Simulation summary

| Compound | Symmetry | System | Method | Remark | Result |
|---|---|---|---|---|---|
| a-GaZnO (Ga:Zn = 2:1) | - | O atom (of a hydroxyl; neighbours Ga at 1.93 Å (which has 5 O), Zn at 2.08 Å (5 O), Zn at 2.16 Å (5 O); H at 0.973 Å; 0.97 Å from the defect) at interstitial H (charge +1; as a hydroxyl; nearest metals Zn at 2.4 Å, Ga at 2.4 Å, Ga at 2.5 Å, Zn at 2.6 Å and Ga at 2.7 Å) | DFT-r2SCAN | not checked against measurements; a learned potential made the glass; without the cell's charged background, about 0.2 eV higher per unit of positive charge; with the core hole its sign may differ | initial-state contribution to the O 1s binding energy shift from the average over O atoms in the defect-free film 0.78 eV; initial-state contribution to the O 1s binding energy shift, referenced to the same atom with no defect present 1.88 eV |
| gas-phase reaction Al(CH3)2Cl + HBr → Al(CH3)BrCl + CH4 | - | - | ωB97X-D3(BJ) | - | ΔSr(T = 298 K, P = 1 bar) -9.6 J/(mol K); ΔZPE of reaction 12.1 kJ/mol |
| atomic N adsorbed on α-cristobalite SiO2(101) with 4.9 Si-H per nm² | - | coverage 0.61 per nm² | RPBE-D3//r2SCAN+rVV10 | not checked against measurements; at best metastable, as a reacted form is lower in r2SCAN+rVV10; a bond of the surface opens | adsorption energy (negative if bound) -0.60 eV; E(adsorbate/surface) − E(surface) − ½E(N2) 4.45 eV |
| one calcium atom on an unsupported 1T-HfSe2 monolayer with two selenium vacancies, one on each side, at the closest possible distance | - | - | HSE06+rVV10 on r2SCAN+rVV10 geometries | not checked against measurements; may not be converged; the empty opening is metastable; assumes that the spin changes freely | energy barrier for passing through the monolayer from the landing site 1.61 eV |
| zinc-blende GaAs | #216 | complex of a tin atom occupying a gallium lattice site and a copper atom occupying a gallium lattice site, charge-state-specific ground-state geometry | DFT-r2SCAN | - | defect relaxation volume for q = 0 5.9 Å^3; (dE_f/dε_∥)_min over orientations, (001) biaxial strain, tension positive, q = 0 -66 meV/%; biaxial strain coefficient of the defect formation energy ((001) plane, tensile positive), highest value over all orientations, charge state 0 -3 meV/%; lowest slope of formation energy vs. tensile strain among defect orientations, uniaxial stress along [110], charge 0 -38 meV/%; strain derivative of the defect formation energy for uniaxial stress along [110] (tensile strain positive), charge state 0, maximum over defect orientations 26 meV/% |
| 4H-SiC | #186 | complex of a hydrogen interstitial and a vanadium atom occupying a silicon lattice site, k configuration on the Si sublattice, M(q = -1) = 1 μ_B, M(q = -2) = 2 μ_B | HSE06 + one-dimensional multiphonon theory | such values missed their lab check badly, and real capture can be far faster | σn (direct multiphonon, 300 K, q = -1) 4e-18 cm²; σn (direct multiphonon, 150 K, q = -1) 1.1e-18 cm²; σn (direct multiphonon, 450 K, q = -1) 7.4e-18 cm²; electron trapping coefficient at 300 K via direct multiphonon emission, trap charge state -1 prior to capture 7.8e-11 cm³/s; thermal activation energy of σn near 300 K, electron capture at q = -1 0.04 eV |
| (2×1) Si0.5Ge0.5(100) with one hydrogen atom chemisorbed on each atom of the surface dimers | - | etch step (*Ge)(*Si)GeF2 + HF(g) + H2O(g) → (*Si)GeF3 + *GeH + H2O(g) (HF breaking the Ge-Ge back bond, with H2O as the proton's relay; once the site has reacted with 1 HF), reacting Ge with initial Ge–F 1.75, 1.77 Å, Ge–Si 2.39 Å and Ge–Ge 2.42 Å, 2.42 Å bond cleaved, 1.22 nm² supercell | r2SCAN+rVV10 | one random arrangement of the alloy | zero-point energy correction to the barrier relative to the adsorbed reactant -0.10 eV; zero-point energy correction to the TS energy with respect to the isolated reactants 0.07 eV; zero-point vibrational energy (ZPVE) correction to the coadsorption energy of the two unreacted molecules 0.18 eV; ΔZPE of reaction (isolated reactants to isolated products) 0.01 eV |
| In-Ga-Zn oxide (amorphous, 1:4:1 metal atomic ratio) | - | O atom (bonded to 3 Ga; 2.65 Å from the defect) at an O vacancy (charge 0; the missing O was bonded to 1 In, 2 Ga and 1 Zn; nearest metals Ga at 1.5 Å, Zn at 1.7 Å, Ga at 2.3 Å, In at 2.3 Å and Ga at 3.5 Å) | HSE06 on r2SCAN geometries | such values missed their lab check; a learned potential made the glass | ¹⁷O quadrupole coupling constant (C_Q) 4.89 MHz |